Computed values

compound, space group, case, theory, remark, result
amorphous-phase Ga2O3, -, "Ga atom (bonded to 5 O; 3.73 Å from the defect) at an O vacancy holding one H (charge +1; as H on metal; the missing O was bonded to 3 Ga; nearest metals Ga at 1.7 Å, Ga at 1.9 Å, Ga at 2.3 Å, Ga at 3.0 Å and Ga at 3.7 Å)", LAK on r2SCAN geometries, such values missed their lab check; a learned potential made the glass, quadrupole interaction constant C_Q of the ⁷¹Ga nucleus 18.0 MHz
Si(111) terminated with one Cl per outermost Si atom, -, "etch step (*Si)2SiCl2 + Cl(g) → (*Si)SiCl3 + *Si• (Cl• breaking the Si-Si back bond; once the site has reacted with 1 Cl2), 1.15 nm² surface cell", r2SCAN+rVV10, this method missed its lab check on barriers; an adsorbed atom starts beneath the surface; includes the strain of a crowded layer; semilocal DFT tends to lower or remove radicals' barriers; without the halogen atom's spin-orbit coupling, transition-state energy relative to the separated reactants -0.11 eV
gas-phase reaction Rh(OAc)3 + H2 → RhH(OAc)2 + AcOH, -, -, transition-state theory on CCSD(T)//PBE0-D3(BJ), not checked against measurements; oxidative addition wasn't searched, "log10(k_obs/s⁻¹) under pseudo-first-order conditions, 100 Pa co-reactant, 200 °C -3.0; log10(k_obs/s⁻¹) under pseudo-first-order conditions, 100 Pa co-reactant, 300 °C -1.5; log10(k_obs/s⁻¹) under pseudo-first-order conditions, 100 Pa co-reactant, 400 °C -0.5"
amorphous In-Zn oxide (In:Zn = 1:1), -, "O atom (bonded to 2 In and 2 Zn; 2.65 Å from the defect) at an O vacancy with one H 2.2 Å away (charge -1; as H on metal; the missing O was bonded to 2 In and 1 Zn; the metals nearest to the vacant site are In at 1.6 Å, In at 1.8 Å, Zn at 2.3 Å, In at 3.2 Å and In at 3.3 Å)", HSE06 on r2SCAN geometries, "such values missed their lab check; a learned potential made the glass; the structure isn't a minimum in HSE06; it may ionize in a larger cell; metals trap two of the electrons, and in HSE06 such forms are almost never as stable as charge +1", C_Q(¹⁷O) -1.02 MHz
Ti(0001) with a terrace I density of 3.4 per nm², -, "etch step *TiI2 + *I → TiI3(g) (the Ti is an adatom, and takes I from the terrace), 1.19 nm² surface cell", r2SCAN+rVV10, r2SCAN+rVV10's magnetism here may be an artefact; the open-shell product is less sure, ΔZPE for the step to the separated products -0.02 eV
gas-phase dissociative ionization e⁻ + NbF4(NEtMe) → NbF4 + NEtMe⁺ (rearranged) + 2 e⁻, -, -, r2SCAN-D4//ωB97X-D3(BJ), not checked against measurements, thermodynamic threshold (T = 0 K) 8.43 eV
amorphous Al2O3 with 7.2 F/nm², -, "ligand transfer F* + CCl4 → Cl* + CFCl3, which hands Cl to a top Al atom (originally bonded to 2 O and 2 F), 1.11 nm² surface cell", RPBE//r2SCAN+rVV10, "not checked against measurements; one patch of a glass that a learned potential made; the surface is metastable, as it has a lower form", "E_ads before reaction (negative = bound) 0.18 eV; ΔE (separated reactants → separated products) 0.07 eV; reaction energy from the separated reactants to the adsorbed products, before desorption 0.32 eV; desorption energy of the product molecule -0.25 eV"
bilayer of α-In2Se3-type Al2Te3 (fourfold side down) in AbBcA CaAbC stacking, -, "stacking listed bottom to top, anions in uppercase", HSE06 on r2SCAN+rVV10 geometries, "not checked against measurements; rough, as the gap is nearly or fully closed", theoretical bandgap 0.06 eV
P replacing Cu at the Σ5 [001](310) symmetrical tilt boundary of fcc Cu, -, "GB coverage: 1 P/(0.20 nm²), loading: tension along the GB normal, T: 0 K, lateral lattice: fixed, bicrystal: 40 sites, min. width: 3.6 Å, GB spacing: 12 Å", r²SCAN, -, "mean lateral stress at the highest normal stress, tension positive 7.6 GPa; shear stress on the boundary plane at the peak normal stress 0.0 GPa"
"initially bare CoSi2(111), ending in a Si-Co-Si trilayer, after adsorbing 3.6 O per nm²", -, 1.10 nm² cell, RPBE//r2SCAN+rVV10, "a rebuilt layer, which a real surface needn't reach", "φ 5.14 eV; work-function difference, modified minus unmodified surface 0.09 eV"
cubic Ir, Fm-3m, "interstitial H paired with Ti substituting for Ir, 108-site cell, d_pair = 1.85 Å, 3 host neighbors in common, CN(H–Ir) = 3", PBEsol on rescaled r2SCAN geometries, not checked against measurements, pair binding energy (positive when binding is favorable) -0.071 eV
BN, F-43m, "Si on B's site next to a vacancy of B, charge 0, Cs symmetry", PBEsol at r2SCAN's lattice, -, ⟨d(Si–N)⟩ over 2 N neighbors of the defect Si 1.671 Å
orthorhombic TiSi2, Cmcm, "S_{i} diffusion, via kick-out of Si by S, along the fastest direction [001], p(S2) = 1 bar, assuming a dilute solution and no compound formation", r2SCAN + harmonic transition-state theory, not checked against measurements; an unconverged hop may be higher, log10 permeability in atoms/(m·s) at 100 °C -52.4; log10 permeability in atoms/(m·s) at 400 °C -21.3; log10 permeability in atoms/(m·s) at 800 °C -6.8
elementary step HCOOH* ⟶ COOH* + H* on a Ru(10-15) surface precovered with 4-isopropyltoluene at 0.6 nm⁻², -, "1.69 nm² cell, cymene: p-cymene", rev-vdW-DF2, not checked against measurements; an adsorbed state may be short-lived; the search may have missed a lower arrangement of the layer, energy of reaction with all species adsorbed separately -0.60 eV
Q³ α-cristobalite SiO2(101) surface (4.9 SiOH nm⁻²), -, "band of the Mo-N stretch of N bonded to two C and Mo (3 modes per cell) at the reacting site before the step O-Mo(NMe2)3* → O-MoH(NMe2)2* + MeN=CH2 (earlier: Mo(NMe2)4 binds at O-H and loses NMe2 as HNMe2), cell area 1.6 nm²", rev-vdW-DF2, "not checked against measurements; less sure, as it couples to atoms that were held", infrared intensity per cell for polarization perpendicular to the surface 12 km/mol
t-phase ZrO2 (P42/nmc) doped with 3.12% Sc (cation-site basis) and 1.56% H (anion-site basis), -, "zero pressure, one Zr31ScO63H SQS", r2SCAN+rVV10, not checked against measurements, orientationally averaged ε∞ 5.11
HfSiO4, I41/amd, "B on Si's site next to interstitial H, charge +1, spin 1/2, about C1 symmetry, nucleus: O with 1 B at 1.41 Å and 2 Hf at 2.17 to 2.28 Å, 2.44 Å from the atom with the most spin", DD-PBE0 on HSE06 geometries, -, a_iso(¹⁷O) -7.79 MHz; electron–nuclear dipolar coupling constant T for ¹⁷O (A∥ = A_iso + 2T) -11.5 MHz; e²qQ/h for ¹⁷O -4.30 MHz; Voronoi spin population of the atom 0.064 electrons
"indium zinc oxide (amorphous, 2 In per 1 Zn)", -, "O atom (neighbours Zn at 1.96 Å (which has 4 O), In at 2.18 Å (5 O), In at 2.19 Å (6 O), In at 2.20 Å (5 O); 2.42 Å from the defect) at an O vacancy (charge +2; the missing O was bonded to 2 In and 2 Zn; nearest metals Zn at 2.1 Å, In at 2.4 Å, Zn at 2.5 Å, In at 2.7 Å and In at 3.2 Å)", LAK on r2SCAN geometries, such values missed their lab check; a learned potential made the glass, C_Q(¹⁷O) 1.81 MHz; quadrupolar asymmetry parameter ηQ 0.86
wurtzite AlN, -, "substitutional tantalum impurity at the aluminum site, M_tot = 1 μ_B at q = +1, M_tot = 2 μ_B at q = 0", r²SCAN, such values missed their lab check, "lattice relaxation energy in charge state +1, starting from the relaxed structure of charge state 0 0.76 eV; electron–phonon coupling strength (Huang–Rhys factor) in charge state +1, from the geometry of charge state 0 18; 1D effective phonon energy ħΩ, charge +1, +1/0 CCD 35 meV; lattice relaxation energy in charge state 0, starting from the relaxed structure of charge state +1 0.73 eV; electron–phonon coupling strength (Huang–Rhys factor) in charge state 0, from the geometry of charge state +1 17; 1D effective phonon energy ħΩ, charge 0, +1/0 CCD 34 meV"
Al at the coincidence interface of Rh(111) with O-terminated α-quartz SiO2(0001), -, "one solute atom per 0.81 nm², matched at 13:4 surface cells, rotated by 13.9°, SiO2 strained by -1.5% and -1.5%", RPBE, "not checked against measurements; an idealized interface, with no sites tried inside the SiO2; may depend strongly on the coverage", "minimum segregation energy over all sites, relative to a substitutional site in bulk Rh (negative if bound) -2.55 eV"
clean (110) surface of GaAs, -, "Cl atom (bonded to Zr; one of 2 alike) of intact adsorbed ZrCl4, adsorbed at an areal density of 0.74/nm²", r2SCAN ΔSCF on r2SCAN+rVV10 geometries, not checked against measurements, Cl 2p3/2 binding energy shift relative to Cl bonded to Zr in gas-phase ZrCl4 -2.29 eV; initial-state component of the Cl 2p3/2 binding energy shift with respect to Cl bound to Zr in gaseous ZrCl4 -0.61 eV; final-state component ΔE_final of the Cl 2p3/2 shift from Cl bonded to Zr in ZrCl4 gas -1.68 eV
oxygen interstitial near the heterointerface of an amorphous HfO2 film on amorphous InGaZn4O7, -, "4.0 Å deep in the amorphous InGaZn4O7 measured from interface #2, number of bonds: 1 to O for charge +2 e, 4 to Zn for charge -2 e", TASK, one site in one model; the same calculation in HSE06 missed its lab check, effective correlation energy U for defect charge q = -1 -0.11 eV
one K atom on free-standing monolayer 1H-MoTe2 with one Mo vacancy, -, "where it lands, in a periodic sheet of 62 atoms", r2SCAN+rVV10, -, highest occupied eigenvalue aligned to the electrostatic vacuum potential on the atom's side -3.91 eV; E_LUMO − E_vac (atom side) -3.36 eV
polar orthorhombic (Pca21) HfO2 with Cr on 12.5% of the cation sites and compensating vacancies on 3.12% of the O sites, -, "stress-free, one quasi-random Hf28Cr4O62 cell, uniform polarization reversal through the tetragonal structure", GGA-PBEsol, not checked against measurements; the tetragonal structure is distorted, "transition-state energy for polarization switching, relative to the initial polar state 102.0 meV per formula unit; relative energy of the reversed state (initial state = 0, dopants not redistributed) 42.5 meV per formula unit; half of the polarisation reversal 2P_s along the c-axis 40.4 μC/cm²"